| Formula | System | Functional | Remark | ⟨Ti–X⟩ bond length [Å] | min. Ti bond length [Å] | Ti effective coordination number | Maximum Ti displacement from the ideal position [Å] | Maximum O displacement from the ideal position [Å] |
|---|---|---|---|---|---|---|---|---|
| anatase TiO2 | (100) film at -3% biaxial strain, space group Imma | r2SCAN+rVV10 | not checked against measurements; its symmetry isn't settled | 1.923 | 1.875 | 5.9 | 0.05 | 0.04 |